First-principles data

Compound & Symmetry & Case & Theory & Remark & Result \\
\hline
Cu₂HgSnTe₃Se & Cm & conduction electrons & r2SCAN + spin-orbit coupling & The undoped crystal's own electrons and holes change the coefficient by 10 μV/K or more up to 10¹⁹ per cm³ at 300 K, up to 10²⁰ at 600 K and up to 10²⁰ at 900 K, and the second set's often at heavier doping and lower temperature too. Those values, of which some even have their sign reversed, hang on the overlap, and on giving electrons and holes the same relaxation time. r2SCAN can close a real gap. HSE06 gives these bands a gap of 0.15 eV & Seebeck coefficient at 900 K (doping 1e+18 per cm³) -21 μV/K; Seebeck coefficient at 900 K (doping 1e+19 per cm³) -27 μV/K; Seebeck coefficient at 900 K (doping 1e+20 per cm³) -71 μV/K; Seebeck coefficient at 900 K (doping 1e+21 per cm³) -47 μV/K \\
caesium tetrachlorogallate (CsGaCl₄) & Pnma & - & r2SCAN+rVV10 and r2SCAN & - & strongest infrared line 363 cm-1; strongest infrared line's intensity 160 km/mol; total infrared intensity 637 km/mol; highest polar longitudinal frequency 405 cm-1 \\
Ba₂Ca₂BiAsO & I4mm & - & r2SCAN + spin-orbit coupling & The undoped crystal's own electrons and holes change the coefficient by 10 μV/K or more up to 10¹⁹ per cm³ at 600 K and up to 10¹⁹ at 900 K, and the second set's often at heavier doping and lower temperature too. Those values hang on the gap, and on giving electrons and holes the same relaxation time. r2SCAN usually makes a gap too narrow. HSE06 gives these bands a gap of 0.39 eV & undoped Seebeck coefficient with scattering by density of states (300 K) -144 μV/K; undoped Seebeck coefficient with scattering by density of states (600 K) -90 μV/K; undoped Seebeck coefficient with scattering by density of states (900 K) -58 μV/K \\
ThRhGa & P-62m & - & r²SCAN & - & rms displacement at 298 K (Th, c) 0.078 Å; rms displacement at 298 K (Th, perpendicular to c) 0.077 Å; rms displacement at 298 K (Rh, c) 0.085 Å; rms displacement at 298 K (Rh, perpendicular to c) 0.093 Å; rms displacement at 298 K (Ga, c) 0.079 Å; rms displacement at 298 K (Ga, perpendicular to c) 0.089 Å \\
Rb₂CoF₄ & I4/mmm & - & r2SCAN+U and HSE06 & - & electronic permittivity 2.18; ionic permittivity 3.70; refractive index 1.48; birefringence 0.010; reflectance below the gap 0.037; electronic polarisability 7.89 Å³ per formula unit \\
YMnGaO₅ & Pbam & at 300 K & r2SCAN+U & - & lattice thermal conductivity (a) 8.6 W/(m K); lattice thermal conductivity (b) 11 W/(m K); lattice thermal conductivity (c) 14 W/(m K) \\
LiHoO₂ & P2₁/c & at 300 K & r²SCAN & - & cubic forces at classical thermal displacements percent of harmonic 17; four phonon percent of heat carrying phonons scattering 4; tunnelling percent of conductivity 6 \\
L10 MnGa & P4/mmm & - & r²SCAN & - & energy of formation -0.24 eV per atom \\